Calculated properties

We ran BSE on r²SCAN on Cs(OF2)(PF6) in P21/c, monoclinic (element: O) and found that its depth of the O K edge's first peak under the conduction band by the Bethe-Salpeter equation is 9.1 eV and its linear dichroism of the O K edge is 23.00 Mb. We ran BSE on r²SCAN on TaOI3 in C2/m, monoclinic (element: O) and found that its depth of the O K edge's first peak under the conduction band by the Bethe-Salpeter equation is 0.1 eV and its linear dichroism of the O K edge is 4.26 Mb.